hydroxylated α-quartz SiO2(10-10) with 7.6 vicinal silanols nm⁻², etch step (*O)3Si(OH) + HCl(g) → (*O)2SiCl(OH) + *OH (HCl breaking the Si-O back bond), cell area 1.31 nm² by HSE06-D3(BJ)//r²SCAN+rVV10 (remark: r2SCAN+rVV10 missed its lab check on barriers) → E_a (from the adsorbed state) 2.21 eV, relative TS energy (separated reactants = 0) 1.79 eV, E_a,rev 0.72 eV